First-principles data

r²SCAN predicts that the fluorite-type PtSn2 (111) surface in Fm-3m, no. 225 has a work function φ of 4.27 eV.

r²SCAN gives SmNi2Ge2 in I4/mmm, no. 139 (remark: 4f moments left out) a magnetic moment of 0.00 μB/atom.

r²SCAN predicts that the V6Mo5Fe (112) surface in Immm, no. 71 has a surface energy σ of 3.08 J m⁻².

HSE predicts that MnVO4 in Cmcm, no. 63 (temperature: 300) has a Γ_4ph/Γ_total of heat-carrying modes (300 K, BTE, HSE06) of 6.1 % and a phonon mean free path at which the normalized cumulative κ_L reaches 0.5 (BTE with HSE06, T = 300 K) of 24.7 nm.

GGA-PBEsol gives half-Heusler MgAuSn a formation enthalpy of -0.47 eV per atom.

r²SCAN gives aluminum orthotantalate in C2/m, no. 12 a mass per unit volume of 6.41 g/cc, a decomposition energy ΔE_d (compound minus competing phases) of 10 meV per atom and a crystal binding energy relative to isolated atoms of 7.00 eV per atom. Experimentally, AlTaO4 (alumotantite, Pbcn) has a density of 7.47 g/cm³.

r²SCAN predicts that GeSi3O8 in P3221 has a conduction-band density of states effective mass of 0.55 m_e, a hole DOS mass of 11.54 m_e, a minimum interband spacing to the next-higher band over near-edge electron states of 1.33 eV, a m*_e along the lightest axis of 0.54 m_e, an effective electron mass m_n* in the direction of largest mass of 0.57 m_e and an abs(E_c↑ − E_c↓) of 0.00 eV.

phonons at Γ and the response to a field (r²SCAN+rVV10) gives chalcopyrite lithium indium ditelluride a relative permittivity ε_r (static, AMSET input) of 9.0 and a ħω_po of 21 meV.

r²SCAN+rVV10 gives Cu3HfTe4 in P-43m, no. 215 a magnetic moment of 0.00 μB/atom.

r²SCAN+rVV10 predicts that Cd4BeTe5 in Imm2, no. 44 has a shear elastic modulus of 17 GPa and a Young's modulus (Y) of 44 GPa.

Boltzmann equation in r²SCAN+U gives In3VO6 in Ia-3, no. 206 (temperature: 300, grain: 20) a mean relative phonon linewidth at 300 K (BTE, r2SCAN+U) of 4.86 % and a wave-like tunneling fraction of the lattice thermal conductivity at 300 K from the Boltzmann transport equation with r2SCAN+U of 43.24 %.

r²SCAN+rVV10 predicts that the Pt7Cu5 (100) surface in C2/m, no. 12 has a surface energy σ of 2.02 J m⁻².